Simulation summary

DFT (PBEsol) gives tetragonal perovskite PbTiO3 (remark: doubtful) a static dielectric constant of 78. In experiments on it, the static permittivity is 210 (298 K). DFT (PBE) predicts that Rb2ZrF6 (space group No. 164) has a static dielectric constant of 10.